At the GGA-PBEsol level, the (001) surface plane of ScSe2 in C2/m, monoclinic (film thickness 5.2 Å) shows an electron affinity of 4.25 eV. At the PET-OMat-S (machine-learned potential) level, Pt4Co3NiGa4 in P-1, triclinic shows a transverse wave speed cT in a polycrystalline solid of 2.084 km/s and a ΘD (elastic) of 291.8 K. At the HSE06 hybrid DFT level, a neutral lithium interstitial in GaB4P5 in R3m, rhombohedral (30-atom supercell) shows a N(E) within ~0.4 eV of EF of 0.125 states/eV per atom. According to r2SCAN meta-GGA, a neutral magnesium antisite on the palladium site (site 1 of 3) in Ba2MgPd4In3 in P-4m2, tetragonal (30-atom supercell) has a mean outward relaxation of the nearest neighbours around the defect of 0.121 Å and a largest host-atom relaxation distance of 0.164 Å. At the PET-OMat-S (machine-learned potential) level, a neutral sulfur vacancy in Mo3S3Br in R-3, rhombohedral (28-atom supercell, elemental reference states) shows a formation energy E_f of 3.03 eV. At the optB88-vdW level, In2Au4BiSb in Amm2 (remark: doubtful: it includes the strain energy of another functional's geometry) shows a ΔEf of -0.04 eV per atom. According to HSE06 hybrid DFT, the (100) surface plane of nickel(II) selenide (NiSe) in P42/mnm, tetragonal (film thickness 9.6 Å) (remark: doubtful: it includes the strain energy of another functional's geometry) has a surface energy γ of 0.43 J/m^2. According to SOGGA, the (10-10) surface plane of Ti2Ni3Cu3 in R32, rhombohedral (film thickness 9.8 Å) (remark: doubtful: it includes the strain energy of another functional's geometry) has a surface energy γ of 2.43 J/m^2. According to GGA-PBEsol, BFN (Ba2FeNbO6) in Fm-3m, cubic (remark: not the ground state) has a largest atomic spin magnetic moment of 3.908 μB. At the WC level, the (010) surface of Pd4Au3Sn2 in C2/m (4.1 Å film) (remark: doubtful: it includes the strain energy of another functional's geometry) shows a surface energy γ of 1.35 J/m^2. At the rev-vdW-DF2 level, the (010) surface plane of CaPtSi in Pnma, orthorhombic (film thickness 4.3 Å) shows a N(E) within ~0.2 eV of EF of 0.632 states/eV per atom. According to r2SCAN meta-GGA, the (11-20) surface of RuRhCoAl3 in P3m1 (6.2 Å film) has a surface energy γ of 2.45 J/m^2. At the GGA-PBEsol level, nickel at the palladium position in Pd2Cu2Sn in C2/m, monoclinic (1 out of 12) shows a substitution energy E_sub of 0.58 eV. At the r²SCAN+rVV10 level, a neutral indium vacancy in InGa2Al3P6 in P3m1, trigonal (48-atom supercell, elemental reference states) (remark: doubtful) shows a formation energy E_f of 3.85 eV. At the r2SCAN meta-GGA level, the (110) surface plane of ZrAu2 in I4/mmm, tetragonal (film thickness 5.0 Å) shows a work function Φ of 4.25 eV. At the r2SCAN meta-GGA level, a neutral nitrogen antisite on the carbon site (site 2 of 2) in Ti8C3N5 in P-1, triclinic (32-atom supercell) shows a N(E) within ~0.4 eV of EF of 0.346 states/eV per atom. According to rVV10, tin at the germanium position (site 2 of 2) in Ge2Si5 in I-4m2, tetragonal (x_Sn = 25%) has a computed maximum bandgap in the neighbourhood of the Fermi energy of 0.216 eV and a computed energy separation between the highest filled and lowest empty states of 0.216 eV. According to HSE06 hybrid DFT, Zr4PdAg in P4/mmm, tetragonal has a computed Eg of 0.00 eV. According to r²SCAN-L, a neutral tellurium antisite on the tin site (site 3 of 3) in ZrSn3S7Te in P3m1, trigonal (36-atom supercell, elemental reference states) (remark: doubtful: it includes the strain energy of another functional's geometry) has a formation energy E_f of 1.86 eV. At the r²SCAN+D3(BJ) level, MgLa2Sn9 in P4/mmm shows a N(E) within ~0.4 eV of EF of 0.466 states/eV per atom. At the MS-B86bl level, the (110) surface plane of Rb2TcBr2I4 in C2/m, monoclinic (film thickness 12.3 Å) (remark: doubtful: it includes the strain energy of another functional's geometry) shows a surface energy γ of 0.00 J/m^2. According to SOGGA, the (100) surface plane of AgInBi in Immm, orthorhombic (film thickness 8.3 Å) has a work function Φ of 4.08 eV. According to HSE06 hybrid DFT, zinc at the magnesium position in Mg2HfPd9 in P4/mmm, tetragonal (1 out of 4) has a N(E) within ~0.4 eV of EF of 0.537 states/eV per atom. According to MS-B86bl, the (11-20) surface plane of LaYPS in R3m, rhombohedral (film thickness 10.1 Å) (remark: doubtful: the run may have ended in a false, metastable or unconverged electronic or spin state) has a work function Φ of 2.39 eV. According to HSE06 hybrid DFT, a neutral silicon vacancy (next to 1 Ge and 3 Si) in ordered Si0.5Ge0.25Sn0.25 in Ama2, orthorhombic (32-atom supercell) has a computed energy separation between the highest filled and lowest empty states of 0.000 eV. At the rev-vdW-DF2 level, a slab model of the (101) surface of Sr2Ag2In (thickness: approx. 9 Å, indexing: ordered cell, substitution: Ba for outermost Sr) shows a N(E) within ~0.2 eV of EF of 0.646 states/eV per atom. According to HISS, CoPtNi2 in I4/mmm, tetragonal (remark: doubtful: the cell isn't fully relaxed) has a N(E) within ~0.4 eV of EF of 0.249 states/eV per atom, a degree of spin polarisation around EF of -15.60 % and a largest atomic spin magnetic moment of 2.541 μB. At the r²SCAN+SOC level, the (10-10) surface of Sc3PtZn3Si2 in P-62m (11.3 Å film) shows a N(E) within ~0.2 eV of EF of 0.363 states/eV per atom. According to GGA-PBEsol, B3AlNAs3 in Amm2, orthorhombic has a cell volume per atom of 13.2 A^3/atom. At the r2SCAN meta-GGA level, Ag substituting for In in Ir3InAl2 in P4/mmm (1 in 4) shows a N(E) within ~0.4 eV of EF of 0.256 states/eV per atom. At the GGA-PBEsol level, a neutral sodium vacancy in NaBa3IrO6 in R-3c, rhombohedral (44-atom supercell) shows a N(E) within ~0.4 eV of EF of 0.408 states/eV per atom, a degree of spin polarisation around EF of -55.84 %, a net spin magnetic moment per cell of 8.997 μB and a largest atomic spin magnetic moment of 1.033 μB. According to r2SCAN meta-GGA, the (010) surface plane of ordered CdS0.25Se0.75 in C2/m, monoclinic (film thickness 5.9 Å) has a computed Eg of 0.00 eV.